ordered Hf0.5Zr1.5C (P-3m1, trigonal) was studied in r2SCAN meta-GGA, where its formation energy equals -0.70 eV atom⁻¹. Within r²SCAN, with independent particles, Fe2 Na1 Si2 (I4/mmm, tetragonal) is found to have an extinction coefficient κ of the film at a wavelength of 193 nm of 1.65 and a film n at 193 nm of 1.37. Within r2SCAN meta-GGA, cobalt triantimonide skutterudite is found to have a formation energy of -0.14 eV atom⁻¹. When it is measured, the formation enthalpy is -15 kcal/mol (298 K). Within r2SCAN meta-GGA, F3 Mg3 N1 (Pm-3m, cubic) is found to have a rigidity modulus of 92 GPa and a Young's modulus of 220 GPa.